Calculated properties

Task: estimate the rVV10 result for Sc2Ge2Se2S3 (P3m1) ((0001) biaxial strain, ε = -1%).
Answer: strain along the (0001) plane normal 0.729 %

Task: estimate the SevenNet-l3i5 (machine-learned potential) result for TlBiSe2 (R-3m) ((0001) biaxial strain, ε = +1%).
Answer: wavenumber of the lowest-lying optical phonon at the Brillouin zone centre (negative if imaginary) 37.84 cm^-1

Q: What does PBEsol give for ordered In0.5Ga0.5Sb (P3m1) (-3.6% strain along [11-20], no Poisson relaxation)?
A: The strain-induced change in total energy is 11.82 meV per atom and the uniaxial stress (tension positive) is -3.218 GPa.

Task: estimate the HSE06@PBE result for Sn2SO5 (C2/m) (lattice fixed to that of Pb2SO5).
Answer: calculated band-gap energy 3.82 eV